Simulation summary

* Sc8P3NS3 (No. 166): DFT-r2SCAN n(S 3p) per atom summed over filled states 4.8, E_F-referenced center of mass of the occupied S 3p partial DOS -5.24 eV
* Y2CoNiZn (No. 44): DFT-r2SCAN n(Y 4d) per atom summed over filled states 2.3, E_F-referenced center of mass of the occupied Y 4d partial DOS -2.05 eV, n(Co 3d) per atom summed over filled states 7.9, E_F-referenced center of mass of the occupied Co 3d partial DOS -1.81 eV, n(Ni 3d) per atom summed over filled states 8.9, E_F-referenced center of mass of the occupied Ni 3d partial DOS -2.07 eV
* YSc2Rh4Zn (No. 166): DFT-r2SCAN n(Y 4d) per atom summed over filled states 2.1, E_F-referenced center of mass of the occupied Y 4d partial DOS -2.84 eV, n(Sc 3d) per atom summed over filled states 1.8, E_F-referenced center of mass of the occupied Sc 3d partial DOS -2.59 eV, n(Rh 4d) per atom summed over filled states 8.5, E_F-referenced center of mass of the occupied Rh 4d partial DOS -2.55 eV
* AgMnBrCl6 (No. 5): r2SCAN+U+rVV10 n(Cl 3p) per atom summed over filled states 5.4, normalized first moment of the occupied Cl 3p projected density of states about the VBM -2.54 eV
* Cs5Am2S4ICl8 (No. 71): r2SCAN+rVV10 n(Cs 5p) per atom summed over filled states 6.0, normalized first moment of the occupied Cs 5p projected density of states about the VBM -7.00 eV, n(Am 6d) per atom summed over filled states 2.1, n(Am 5f) per atom summed over filled states 6.3, normalized first moment of the occupied Am 5f projected density of states about the VBM -0.78 eV, n(S 3p) per atom summed over filled states 4.2
* SrLa2Rh (No. 194): DFT-r2SCAN n(La 5d) per atom summed over filled states 2.1, E_F-referenced center of mass of the occupied La 5d partial DOS -1.77 eV, n(La 4f) per atom summed over filled states 0.2, E_F-referenced center of mass of the occupied La 4f partial DOS -2.24 eV, n(Rh 4d) per atom summed over filled states 8.3, E_F-referenced center of mass of the occupied Rh 4d partial DOS -2.83 eV
* BaMnFeF7 (No. 15): r2SCAN+U n(F 2p) per atom summed over filled states 5.7, normalized first moment of the occupied F 2p projected density of states about the VBM -4.36 eV
* BaRhSn (P213): DFT-r2SCAN n(Sn 5p) per atom summed over filled states 3.0, E_F-referenced center of mass of the occupied Sn 5p partial DOS -2.27 eV
* C10H10Cl4OTi2 (No. 14): r2SCAN+rVV10 n(O 2p) per atom summed over filled states 4.8, normalized first moment of the occupied O 2p projected density of states about the VBM -3.46 eV, n(Cl 3p) per atom summed over filled states 5.4, normalized first moment of the occupied Cl 3p projected density of states about the VBM -2.21 eV
* AgPbPuO5 (No. 15): r2SCAN+U n(Pu 6d) per atom summed over filled states 1.7, normalized first moment of the occupied Pu 6d projected density of states about the VBM -4.19 eV, n(Pu 5f) per atom summed over filled states 4.8, normalized first moment of the occupied Pu 5f projected density of states about the VBM -2.40 eV, n(O 2p) per atom summed over filled states 4.5, normalized first moment of the occupied O 2p projected density of states about the VBM -2.95 eV
* Ag3Zn3In (No. 176): DFT-r2SCAN n(In 5p) per atom summed over filled states 3.0, E_F-referenced center of mass of the occupied In 5p partial DOS -3.39 eV
* La6MgAg (No. 139): DFT-r2SCAN n(La 5d) per atom summed over filled states 2.3, E_F-referenced center of mass of the occupied La 5d partial DOS -1.02 eV, n(La 4f) per atom summed over filled states 0.1, E_F-referenced center of mass of the occupied La 4f partial DOS -0.69 eV, n(Ag 4d) per atom summed over filled states 9.7, E_F-referenced center of mass of the occupied Ag 4d partial DOS -4.76 eV
* La5IrSe4 (No. 139): r2SCAN+rVV10 n(La 5d) per atom summed over filled states 2.1, E_F-referenced center of mass of the occupied La 5d partial DOS -3.16 eV, n(La 4f) per atom summed over filled states 0.2, E_F-referenced center of mass of the occupied La 4f partial DOS -2.43 eV, n(Ir 5d) per atom summed over filled states 8.0, E_F-referenced center of mass of the occupied Ir 5d partial DOS -2.63 eV
* Ca2AcNbO6 (No. 7): DFT-r2SCAN n(O 2p) per atom summed over filled states 5.0, normalized first moment of the occupied O 2p projected density of states about the VBM -1.55 eV
* NiCuSn2 (P-3m1): DFT-r2SCAN n(Sn 5p) per atom summed over filled states 2.8, E_F-referenced center of mass of the occupied Sn 5p partial DOS -3.29 eV
* YAlSn2 (No. 123): DFT-r2SCAN n(Sn 5p) per atom summed over filled states 2.5, E_F-referenced center of mass of the occupied Sn 5p partial DOS -3.33 eV
* gallium dichloride (No. 52): r2SCAN+rVV10 n(Ga 4s) per atom summed over filled states 1.4, normalized first moment of the occupied Ga 4s projected density of states about the VBM -3.41 eV, n(Ga 4p) per atom summed over filled states 1.1, n(Cl 3p) per atom summed over filled states 5.4, normalized first moment of the occupied Cl 3p projected density of states about the VBM -2.27 eV
* SrPd4Te2 (P42/mnm): DFT-r2SCAN n(Pd 4d) per atom summed over filled states 9.4, E_F-referenced center of mass of the occupied Pd 4d partial DOS -2.63 eV, n(Te 5s) per atom summed over filled states 1.7, E_F-referenced center of mass of the occupied Te 5s partial DOS -12.38 eV, n(Te 5p) per atom summed over filled states 4.5, E_F-referenced center of mass of the occupied Te 5p partial DOS -4.13 eV
* C13H13N3O3 (P-1): r2SCAN+rVV10 n(C 2p) per atom summed over filled states 2.7, normalized first moment of the occupied C 2p projected density of states about the VBM -5.67 eV, n(H 1s) per atom summed over filled states 0.7, normalized first moment of the occupied H 1s projected density of states about the VBM -6.32 eV, n(O 2p) per atom summed over filled states 4.3, normalized first moment of the occupied O 2p projected density of states about the VBM -4.63 eV
* La3MgIr2 (No. 72): DFT-r2SCAN n(La 5d) per atom summed over filled states 2.2, E_F-referenced center of mass of the occupied La 5d partial DOS -2.25 eV, n(La 4f) per atom summed over filled states 0.2, E_F-referenced center of mass of the occupied La 4f partial DOS -2.29 eV, n(Ir 5d) per atom summed over filled states 8.1, E_F-referenced center of mass of the occupied Ir 5d partial DOS -2.60 eV
* La3RuN (No. 62): DFT-r2SCAN n(N 2p) per atom summed over filled states 3.9, E_F-referenced center of mass of the occupied N 2p partial DOS -2.70 eV
* C18H7F5 (No. 15): r2SCAN+rVV10 n(C 2p) per atom summed over filled states 2.6, normalized first moment of the occupied C 2p projected density of states about the VBM -5.20 eV, n(H 1s) per atom summed over filled states 0.7, normalized first moment of the occupied H 1s projected density of states about the VBM -5.93 eV, n(F 2p) per atom summed over filled states 5.1, normalized first moment of the occupied F 2p projected density of states about the VBM -6.92 eV
* KSrRhO3 (C2/m): DFT-r2SCAN n(K 3p) per atom summed over filled states 6.0, E_F-referenced center of mass of the occupied K 3p partial DOS -13.57 eV, n(Rh 4d) per atom summed over filled states 7.3, E_F-referenced center of mass of the occupied Rh 4d partial DOS -3.37 eV, n(O 2p) per atom summed over filled states 5.1, E_F-referenced center of mass of the occupied O 2p partial DOS -3.49 eV
* Ti4CoGa3 (No. 123): DFT-r2SCAN n(Ti 3d) per atom summed over filled states 3.0, E_F-referenced center of mass of the occupied Ti 3d partial DOS -1.63 eV, n(Co 3d) per atom summed over filled states 7.8, E_F-referenced center of mass of the occupied Co 3d partial DOS -2.34 eV, n(Ga 4s) per atom summed over filled states 1.1, E_F-referenced center of mass of the occupied Ga 4s partial DOS -6.94 eV